- C vacancy with added 4 H near the interface of nitrided SiO2 on the polar faces of 4H-SiC, 3.8 Å into the 4H-SiC from interface 1, the Si face, (0001), of 4H-SiC against nitrided SiO2: HISS (remark: one site in one model; the same calculation in HSE06 missed its lab check) (+2/0) charge transition level above the VBM of 4H-SiC 0.97 eV
- hexagonal osmium (No. 194), cleavage along the (0001) plane, cut between atomic planes 2.16 Å apart: DFT (r2SCAN) rigid-body separation energy E_sep at a crack opening of 0.15 Å 0.267 J/m², rigid-body separation energy E_sep at a crack opening of 0.3 Å 0.871 J/m², rigid-body separation energy E_sep at a crack opening of 0.45 Å 1.593 J/m², rigid-body separation energy E_sep at a crack opening of 0.6 Å 2.321 J/m², rigid-body separation energy E_sep at a crack opening of 0.8 Å 3.221 J/m², rigid-body separation energy E_sep at a crack opening of 1.05 Å 4.177 J/m²
- F monomer on bare RuO2(110): rev-vdW-DF2 (remark: the same calculation in r2SCAN+rVV10 missed its lab check on barriers) hopping barrier along the easiest diffusion direction 0.938 eV, adatom migration barrier for hopping in the second most favorable direction 2.690 eV
- clean Pt(111) surface, recoil ejection of Pt from the surface, kick along the outward normal to the Pt atom, which has 9 Pt-Pt bonds to the surface and is outermost, 0.80 nm² cell at 0 K: r2SCAN molecular dynamics (remark: this method missed its lab check on differences between elements' cohesive energies; r2SCAN probably overstates the slab's magnetism) Eth for recoil ejection 7.47 eV, ratio of the threshold recoil energy Tth to the fixed-atom removal energy E_rem 1.06
- amorphous In-Ga-Zn oxide (In:Ga:Zn = 1:3:6), Ga atom (bonded to 5 O; 3.46 Å from the defect) at an O vacancy holding one H (charge +1; as H on metal; the missing O was bonded to 4 Zn; nearest metals Zn at 1.8 Å, Zn at 2.1 Å, Zn at 2.7 Å, Zn at 2.8 Å and Ga at 3.5 Å): HSE06 on r2SCAN geometries (remark: such values missed their lab check; a learned potential made the glass) C_Q (e²qQ/h) of ⁷¹Ga 8.7 MHz
- tetragonal tantalum arsenide (No. 109), free-standing wire, 1.62 nm across and running along [110],, 58 atoms per repeat, as Ta29As29, 300 K, current along the wire, by projection on atomic spheres: DFT (r2SCAN) (remark: partly reconstructed from the ideal cut; a lower structure may have been missed) ballistic conductance fraction at undercoordinated sites 59.0 %
- a-Ga-Zn-O (cation ratio Ga:Zn = 5:1), O atom (of a hydroxyl; neighbours Ga at 1.92 Å (which has 5 O), Ga at 1.95 Å (4 O); H at 0.989 Å; 0.99 Å from the defect) at interstitial H (charge +1; as a hydroxyl; nearest metals Ga at 2.4 Å, Ga at 2.4 Å, Ga at 2.4 Å, Ga at 2.5 Å and Ga at 2.9 Å), 1 eV broadening, energy scale calibrated to ZnO's measured peak: r2SCAN with half a core hole (remark: such values missed their lab check; a learned potential made the glass) O K-edge XANES onset energy at σ = 0.25 Mb 534.45 eV, centroid energy of the O K-edge absorption spectrum between 528 and 548 eV 540.44 eV, O K-edge XAS peak position (1st of 2 peaks) 536.1 eV, O K-edge XAS peak position (peak 2 of 2) 540.1 eV
- H monomer on bare InP(110): transition-state theory on PBEsol with r2SCAN+rVV10's prefactor (remark: the same calculation in r2SCAN+rVV10 missed its lab check on barriers) adatom hop rate per path along the easy diffusion direction at 25 °C 2e-06 s⁻¹, adatom hop rate per path along the easy diffusion direction at 100 °C 0.013 s⁻¹, adatom hop rate per path along the easy diffusion direction at 250 °C 300 s⁻¹, adatom hop rate per path along the easy diffusion direction at 400 °C 83000 s⁻¹
- free-standing graphene sheet with a six-atom vacancy (one ring), O substituted at its 6 edge sites and one NO molecule on top: RPBE-D3(0) on r2SCAN+rVV10 geometries (remark: r2SCAN+rVV10 missed its lab check on the few such cases measured; partly strain, at r2SCAN+rVV10's lattice constant) permeation transition-state energy relative to the gas phase 0.121 eV, barrier to pass through the sheet from its deepest physisorption well 0.275 eV
- gaseous Al(C13H30N3S)(Me)2 (C13H30N3S has SMILES CC(C)(C)N=S(C)(=NC(C)(C)C)[N-]C(C)(C)C), from the crystal with space group P21/c, 8 formula units per primitive cell, an ordered model of a disordered crystal: rev-vdW-DF2 μ 2.67 D, mean Al–N bond distance 1.932 Å, mean Al–C bond distance 1.978 Å
- amorphous indium gallium zinc oxide with an atomic ratio of In:Ga:Zn = 2:3:1, In atom (bonded to 6 O at 2.08 to 2.55 Å), defect-free, quenched sample 3: LAK on r2SCAN geometries (remark: such values missed their lab check, which had only other elements; a learned potential made the glass) quadrupole coupling constant C_Q of ¹¹⁵In 120 MHz
- adsorbed RhCl3 on Rh(100): RPBE//rev-vdW-DF2 (remark: the same calculation in rev-vdW-DF2 missed its lab check on binding energies; a pose with a barely broken bond is lower; some starts fell apart, so it may be short-lived) adsorption Gibbs free energy ΔG_ads(T, p) at T = 200 °C and p = 10 Pa, harmonic approximation -2.03 eV, adsorption Gibbs free energy ΔG_ads(T, p) at T = 300 °C and p = 10 Pa, harmonic approximation -1.73 eV, adsorption Gibbs free energy ΔG_ads(T, p) at T = 400 °C and p = 10 Pa, harmonic approximation -1.44 eV
- an Al vacancy near the interface of Al2O3 on Al0.25Ga0.75N(0001), 3.4 Å into the Al0.25Ga0.75N from interface 1, the Ga face, (0001), of Al0.25Ga0.75N against Al2O3, at a site bonded to 4 N: DFT (r2SCAN) (remark: one site in one model; one charge is only metastable; the defect moves or rebonds away from this site; a broken-symmetry spin state; the same calculation in HSE06 missed its lab check) thermodynamic charge transition level ε(+2/+1) referenced to the Al0.25Ga0.75N valence band maximum -0.18 eV
- the reaction 1/2 [RuF5]2(g) + 5/2 N2H4(g) → Ru(s) + 5/2 NHNH(g) + 5 HF(g): RPBE//rev-vdW-DF2 (remark: this method missed its lab check, putting depositions too far uphill) ΔG at 200 °C with each gas at 1 bar -3.92 eV, ΔG at 300 °C with each gas at 1 bar -4.55 eV, ΔG at 400 °C with each gas at 1 bar -5.19 eV
- the gas-phase abstraction Rh(EtCp)(chd) + CH3 → Rh(cyclo[C(CH2CH2)CHCHCHCH])(chd) + CH4, chd: 1,3-cyclohexadiene: PW6B95-D3(BJ)//ωB97X-D3(BJ) (remark: the same calculation in ωB97M-V missed its lab check on activation energies) Δ‡H at 298 K (doublet PES, referenced to separated reactants) 42.5 kJ mol⁻¹
- boron-assisted abstraction IrCl(CO)3* + B* → Ir(CO)3* + BCl* on Ir(111) precovered with 21.3 B per nm², 1.03 nm² cell: harmonic transition-state theory on optB88-vdW//rev-vdW-DF2 (remark: the same calculation in rev-vdW-DF2 missed its lab check on clean surfaces' barriers; the surface itself rearranges; an adsorbed state may be short-lived; the search may have missed a lower arrangement of the layer; may be too fast, as any rise to the separated fragments isn't counted) log10 k_fwd (s⁻¹ per site, unit coverages) at 200 °C 5.8, log10 k_fwd (s⁻¹ per site, unit coverages) at 300 °C 7.3, log10 k_fwd (s⁻¹ per site, unit coverages) at 400 °C 8.5